- CsHF2 [R-3m]: DFT-PBEsol (remark: doubtful) reciprocal of the direction-averaged inverse hole effective mass 3.523 mₑ
- CuFe2IO6 [R3]: HISS (remark: doubtful) reciprocal of the direction-averaged inverse hole effective mass 7.410 mₑ
- InAl3As2Sb2 [R3m]: TASK reciprocal of the direction-averaged inverse hole effective mass 0.240 mₑ
- Ca3Mg2Cu2As4 [P-3m1, trigonal]: DFT-r2SCAN reciprocal of the direction-averaged inverse hole effective mass 0.163 mₑ
- Na2CdGeSe3S [Cm, monoclinic]: DFT-r2SCAN reciprocal of the direction-averaged inverse hole effective mass 0.863 mₑ, GH 11.61 GPa, aggregate Young's modulus Y (VRH) 30.62 GPa, highest Gamma-point phonon wavenumber of the calculated cell 369.7 1/cm, mixing energy relative to Na2CdGeSe4 and Na2CdGeS4 in the I-42m structure 1.777 meV per atom, Poisson's ratio (Voigt–Reuss–Hill average) 0.319
- ordered Ga0.8Al0.2N [R3m, rhombohedral]: optB88-vdW reciprocal of the direction-averaged inverse hole effective mass 0.453 mₑ
- KNaTeBr6 [P312]: DFT (LDA) (remark: doubtful) reciprocal of the direction-averaged inverse hole effective mass 1.893 mₑ
- ordered MgTe0.25Se0.75 [P6_3mc, hexagonal]: DFT-PBEsol reciprocal of the direction-averaged inverse hole effective mass 0.534 mₑ, GH 13.40 GPa, aggregate Young's modulus Y (VRH) 36.53 GPa, elastic stiffness c11 64.07 GPa, elastic stiffness c12 38.43 GPa, elastic stiffness c13 33.10 GPa
- BeGeN2 [I-42d, tetragonal]: DFT-r2SCAN reciprocal of the direction-averaged inverse hole effective mass 0.525 mₑ
- Rb2HfCl2I4 [C2/m, monoclinic]: DFT-PBEsol (remark: doubtful) reciprocal of the direction-averaged inverse hole effective mass 1.165 mₑ
- KRhS2 [P-3m1, trigonal]: r²SCAN+D3(BJ)-ATM reciprocal of the direction-averaged inverse hole effective mass 1.321 mₑ
- HgInF5 [Cmcm, orthorhombic]: DFT (LDA) (remark: doubtful) reciprocal of the direction-averaged inverse hole effective mass 2.735 mₑ
- Mg2AuAlTe4 [I-42m, tetragonal]: TASK reciprocal of the direction-averaged inverse hole effective mass 0.634 mₑ
- Ga3AlN3P [R3m, rhombohedral]: WC (remark: doubtful: the gap is so narrow that the bands may be inverted) reciprocal of the direction-averaged inverse hole effective mass 0.349 mₑ
- CaFI [P4/nmm]: DFT-PBEsol (remark: doubtful) reciprocal of the direction-averaged inverse hole effective mass 0.809 mₑ
- BeAuVO4 [I-4, tetragonal]: r²SCAN-L (remark: doubtful) reciprocal of the direction-averaged inverse hole effective mass 2.326 mₑ